AgCu7O4 (R-3m), neutral Cu vacancy (site 2 of 3), 24-atom cell, from the pure elements; DFT (r2SCAN); E_f: 0.78 eV
Ge₄Se₃Sn₂Te₃ (Cm), (010) surface plane, slab thickness = 6.3 Å; DFT-PBE; electron affinity (EA): 4.14 eV
PbSnS2 (P21/m); rev-vdW-DF2; mean layer spacing: 5.844 Å
Sr4SeS3 (Pm-3m); DFT (r2SCAN); electron effective mass m*: 0.41 m₀
SnMgO2 (P21/m), neutral Sn vacancy, 32-atom cell; PBE0 (remark: doubtful); calculated largest energy gap near the Fermi level: 1.881 eV
ordered Sb₂S₁.₅Te₁.₅, Sb_S⁰ (6-fold site) in a sheet, 20-atom supercell, referenced to the pure elements; PET-MAD-S 1.6+D3(BJ) (machine-learned potential); E_f: 1.30 eV
AlZr (P-6m2), (11-20) surface, 10.8 Å film; DFT (r2SCAN) (remark: doubtful: it includes the strain energy of another functional's geometry); E_surf: 1.26 J m⁻²
monoclinic hafnia (P2₁/c), (001) surface plane, slab thickness = 10.5 Å; DFT (LDA); calculated bandgap: 4.06 eV; vs experiment: bulk HfO2 (monoclinic, P21/c): band gap 5.8 eV
delafossite copper indium oxide (R3̄m), (101̄0) surface plane, slab thickness = 5.7 Å; DFT (LDA); workfunction: 5.87 eV
ordered Ta₀.₅Nb₀.₅ (Pm3̄m); DFT-PBE; electronic density of states near the Fermi level (within about 0.4 eV): 1.324 states/eV per atom
Ba₂O₂PbSnSr₄ (P4̄m2); SevenNet-0+D3(BJ) (machine-learned potential); isotropic shear modulus μ (Hill approximation): 20.69 GPa; Young's modulus (Voigt–Reuss–Hill average): 53.69 GPa; highest zone-center phonon frequency of the computed cell: 308.7 1/cm; energy relative to the composition-weighted average of Sr₆PbSnO₂ and Ba₆PbSnO₂ in their P4/mmm forms: 16.93 meV atom⁻¹; Poisson's ratio (Voigt–Reuss–Hill average): 0.297; vL (polycrystal): 3.582 km/s
ordered PbS₀.₂₅Se₀.₇₅ (P4/mmm), (110) surface plane, slab thickness = 12.1 Å; r2SCAN+rVV10 (remark: doubtful: the k-points may have missed a band edge, or a crossing of bands); electron affinity (EA): 3.26 eV
titania(B) (C2/m), (001) surface plane, slab thickness = 12.7 Å; DFT-PBE; calculated bandgap: 2.51 eV; vs experiment: TiO2 (TiO2 (B), C2/m): band gap 3.0 eV (n-type)
Hg2SiO4 (Fddd); DFT-PBE; calculated largest energy gap near the Fermi level: 1.268 eV; calculated HOMO-LUMO gap: 1.268 eV
CdO (P42/mnm), (001) surface, 7.2 Å film; HSEsol; valence band maximum below the vacuum level: 6.60 eV
Pd2Co3 (C2/m); DFT-PBEsol; mean atomic volume: 12.3 Å³ per atom
GaTe, sheet; DFT-PBEsol; valence band maximum below the vacuum level: 5.35 eV
Pb₆SeTe₅ (P3̄m1), Sb_Pb (site 3 of 3), 1/18 substitution; DFT (r2SCAN); unit-cell edge length a: 4.580 Å; cell length c: 22.32 Å; mean distance between the dopant and its 6 nearest neighbours: 3.061 Å; ΔV_atom/V_atom: -0.580 %
InBNP (P3m1); DFT-PBEsol; mean atomic volume: 13.7 Å³ per atom
rutile germania, (100) surface plane, slab thickness = 8.9 Å; DFT-PBEsol; mean NN distance: 1.854 Å; distance between the top and bottom atomic planes of the slab: 8.594 Å; shortest interatomic distance d_min: 1.823 Å
1T-SSeTi, two-dimensional crystal, 1 layer thick; DFT (LDA); DOS at EF: 0.340 states/eV per atom
ordered Si₀.₅Ge₀.₅ (P1), V_Si⁰ (site 4 of 4), 32-atom supercell; HSE03; total magnetic moment per cell: 0.000 μ_B; maximum atom-resolved spin moment: 0.000 μ_B
CN₂Nb₄Ta₂ (C2); DFT-PBE; electronic density of states near the Fermi level (within about 0.4 eV): 0.366 states/eV per atom; energy relative to the composition-weighted average of Ta₆CN₂ and Nb₆CN₂ in their P3̄1m forms: -3.983 meV atom⁻¹
vanadium aluminum boride V₂AlB₂ (Cmmm); DFT-PBEsol; electronic density of states near the Fermi level (within about 0.4 eV): 0.830 states/eV per atom; spin polarization near EF: 0.43 %; maximum atom-resolved spin moment: 0.331 μ_B